a shorted capacitor of polar (Pca21) Hf0.5Zr0.5O2 (111) between Pt(111) electrodes, 6 cation planes thick, ordered alloy, fcc Pt strained to fit the film, abrupt single-domain model, polarization counted from cubic fluorite, with 1/2 O added and 1/2 H added for each outermost cation at its top interface, polarized toward the top interface, at the interface that the polarization points away from
functional: r2SCAN+rVV10
remark: not checked against measurements; an electrode reconstructed
areal density of O(film)–Pt(electrode) contacts: 6.6 per nm²
shortest distance from a film oxygen atom to an electrode platinum atom: 2.01 Å
average O–Pt contact length (O in the film, Pt in the electrode): 2.11 Å
areal density of Hf(film)–Pt(electrode) contacts: 13.3 per nm²
shortest distance from a film hafnium atom to an electrode platinum atom: 3.05 Å
average Hf–Pt contact length (Hf in the film, Pt in the electrode): 3.46 Å